Calculated properties

Q: What does HISS give for In7N2P4As (R3m) (-2.25% uniaxial strain along [11-20])?
A: The volume is 22.3 Å³ per atom.